DFT results

According to LDA, the (110) facet of ordered PbS0.8Se0.2 in I4/mmm (film thickness 8.8 Å) (remark: doubtful) has a surface formation energy of 0.3 J m⁻².

According to CHGNet 0.3.0 (machine-learned potential), the (11-20) facet of HT-CoLiO2 (film thickness 5.7 Å) has a surface formation energy of 0.8 J m⁻².

At the rSCAN level, the (110) facet of niobium phosphide (NbP) in I41md (film thickness 7.0 Å) (remark: doubtful: it includes the strain energy of another functional's geometry) shows a surface formation energy of 2.3 J m⁻².

At the PET-MAD-S 1.6 (machine-learned potential) level, the (100) surface of NaLiAsPN4 in I-4 (9.9 Å film) shows a surface formation energy of 1.9 J m⁻².

According to optB86b-vdW, the (11-20) surface of α-NaAlO2 in R-3m (7.2 Å film) (remark: doubtful: it includes the strain energy of another functional's geometry) has a surface formation energy of 1.7 J m⁻².

According to GGA-PBEsol, the (010) facet of ordered Ta0.5Nb0.5P in Pc (film thickness 9.4 Å) has a surface formation energy of 2.6 J m⁻².

At the GGA-PBE level, the (100) surface of PbSbO2Cl in Cmcm (11.4 Å film) shows a surface formation energy of 0.4 J m⁻².

At the WC level, the (100) facet of titanium molybdenum silicide (TiMoSi2) in Pmn21 (film thickness 5.9 Å) (remark: doubtful: it includes the strain energy of another functional's geometry) shows a surface formation energy of 2.2 J m⁻².

According to SevenNet-0 (machine-learned potential), the (11-20) facet of Sc2OSSe in P63mc (film thickness 5.3 Å) has a surface formation energy of 0.7 J m⁻².

According to GGA-PBEsol, the (001) surface of CdBiS2Cl in Pnma (12.5 Å film) has a surface formation energy of 0.5 J m⁻².

At the SevenNet-l3i5 (machine-learned potential) level, the (100) surface of ErTaO4 in I-4m2 (8.0 Å film) shows a surface formation energy of 0.6 J m⁻².

At the r²SCAN+D3(BJ) level, the (110) facet of tetragonal SrC2 in I4/mmm (film thickness 5.8 Å) shows a surface formation energy of 0.5 J m⁻².

According to GGA-PBEsol, the (11-20) facet of manganese cobalt sulfide (MnCoS2) in R-3m (film thickness 5.3 Å) (remark: doubtful: it includes the strain energy of another functional's geometry) has a surface formation energy of 0.8 J m⁻².

At the PET-OMat-S (machine-learned potential) level, the (110) facet of TiMg intermetallic in Pm-3m (film thickness 9.4 Å) shows a surface formation energy of 0.9 J m⁻².

According to LDA, the (10-10) facet of CaGa2 intermetallic in P63/mmc (film thickness 3.9 Å) has a surface formation energy of 1.3 J m⁻².

At the GGA-PBE level, the (010) facet of GaIn3P2As2 in Cm (film thickness 10.4 Å) (remark: doubtful: it includes the strain energy of another functional's geometry) shows a surface formation energy of 0.5 J m⁻².

According to GGA-PBE, the (11-20) surface of InGaAs2 in P3m1 (8.4 Å film) has a surface formation energy of 0.4 J m⁻².

According to rigid-ion Morse (force field), the (11-20) surface of wurtzite MgO in P63mc (5.0 Å film) has a surface formation energy of 1.3 J m⁻². When MgO (Fm-3m) is measured, the mean surface energy is 1.04 J/m² (powder, smoke particles, heat of solution).

At the GGA-PBEsol level, the (001) facet of zirconium titanium nitride (Zr2TiN3) in Immm (film thickness 4.7 Å) shows a surface formation energy of 3.0 J m⁻².

At the GGA-PBEsol level, the (010) surface of NbWSi4 in P21/m (9.1 Å film) shows a surface formation energy of 2.4 J m⁻².

At the LDA level, the (11-20) facet of zirconium beryllium silicide (ZrBeSi) in P63/mmc (film thickness 9.3 Å) (remark: doubtful: it includes the strain energy of another functional's geometry) shows a surface formation energy of 2.8 J m⁻².

According to PET-OMAD-S (machine-learned potential), the (100) facet of W3GeSi5 in Fmm2 (film thickness 4.6 Å) has a surface formation energy of 2.2 J m⁻².

At the GGA-PBE level, the (0001) facet of hexagonal MoSi2 (film thickness 6.6 Å) (remark: doubtful: it includes the strain energy of another functional's geometry) shows a surface formation energy of 2.0 J m⁻².

According to GGA-PBE, the (100) facet of t-ZrO2 (film thickness 3.6 Å) (remark: doubtful: it includes the strain energy of another functional's geometry) has a surface formation energy of 0.8 J m⁻². In the lab, ZrO2 (tetragonal, P42/nmc) shows a mean surface energy of 0.9 J/m² (powder, nanostructure, surface enthalpy, nanocrystalline, area from XRD crystallite size, oxide melt solution calorimetry).